Simulation summary

Compound  Space group  System  Functional  Surface formation energy [J m-2]
PtSn$_{2}$  P2$_{1}$/c  (010) surface plane, slab thickness = 13.1 Å  GGA-PBEsol  0.93
ordered Cd$_{0.8}$Hg$_{0.2}$S$_{0.6}$Se$_{0.4}$  Imm2  (100) surface plane, slab thickness = 8.4 Å  HSE06  0.31